DFT results

Task: estimate the r2SCAN+rVV10 result for an F atom (bonded to C; one of 2 alike) of intact adsorbed hexafluorobutadiene on hydroxylated monoclinic ZrO2(-111) surface (4.5 bridging OH/nm²) (coverage 0.75 per nm²).
Answer: F–C bond length 1.31 Å and Δz above the uppermost heavy atom of the adsorbate-free surface 3.5 Å

Q: What does HISS give for C_O + H near the a-Al2O3/bixbyite-In2O3(001) interface (6.2 Å into the bixbyite In2O3 from interface 1) (remark: one site in one model; includes a wider rearrangement of the stack; the same calculation in HSE06 missed its lab check)?
A: The +3/-1 transition level above the VBM of bixbyite In2O3 is 3.08 eV.

Q: What does rev-vdW-DF2 with spin-orbit coupling give for a parallel bilayer of GaSe-type AlSe in AbbA BccB stacking (sites lettered from the bottom, anions in capitals) (remark: not checked against measurements)?
A: The valence-band maximum (VBM) energy referenced to the upper vacuum level, at a fraction 0.21 of the path from Γ to K is -5.766 eV, the projected weight of the highest-energy valence band state on layer 1 from the bottom is 50 %, the projected weight of the highest-energy valence band state on layer 2 from the bottom is 50 %, the conduction band minimum at M relative to the top vacuum level is -4.123 eV, the layer 1 character of the conduction-band minimum (bottom layer = 1) is 46 % and the layer 2 character of the conduction-band minimum (bottom layer = 1) is 54 %.

Q: What does rev-vdW-DF2//r2SCAN+rVV10 give for the reaction H* + H* → H2(g) (recombinative desorption) at two top atoms that face each other across a trough (Al-H and Sb-H) on otherwise clean AlSb(110) surface (1.61 nm² cell) (remark: not checked against measurements)?
A: The reaction energy including product desorption is -0.35 eV, the reaction energy with products still adsorbed is -0.41 eV and the desorption energy of the gaseous product is 0.05 eV.

Q: What does optB88-vdW//rev-vdW-DF2 give for H2* + Cl* → HCl* + H* on Al/Sc-terminated Al3Sc(111) with a Cl precoverage of 8.6 per nm² (1.16 nm² cell) (remark: not checked against measurements)?
A: The reaction energy for separately adsorbed reactants and products is 0.88 eV.

Q: What does r²SCAN give for interstitially incorporated Sb in amorphous Ti47N33O20 (relaxed from the largest voids, mean over sites) (remark: not checked against measurements; a learned potential made the glass; the glass settled further at some sites)?
A: The incorporation energy with respect to bulk Sb is 0.56 eV.

Q: What does HSE06 give for N on O's site near the interface of amorphous Al2O3 on amorphous InGaZn4O7 (2.2 Å into the amorphous InGaZn4O7 from interface 1, at a site bonded to 4 Zn) (remark: one site in one model)?
A: The net spin magnetic moment in charge state -1 is 0.00 μ_B, the distance from the N atom to its nearest bonded neighbor, Zn, in the -1 charge state is 1.875 Å and the Q(N) from IAO analysis, charge state -1 is -1.84 e.

Q: What does PBEsol on rescaled r2SCAN geometries give for interstitial sulfur in Ta (tantalum) [No. 136] (under 1 bar each of H2S and H2, if no compound forms) (remark: not checked against measurements; beyond the dilute limit, so only a formal value)?
A: The log₁₀ ceq (dissolved S atoms per host atom, T = 100 °C) is 3.5, the log₁₀ ceq (dissolved S atoms per host atom, T = 400 °C) is 0.5 and the log₁₀ ceq (dissolved S atoms per host atom, T = 800 °C) is -0.8.